| crystal | symmetry | method | mean bond length at the Zn site for 16-fold coordination [Å] |
|---|---|---|---|
| Sc4Ni8Pt8ZnAu3 | Fmm2 | r2SCAN | 2.967 |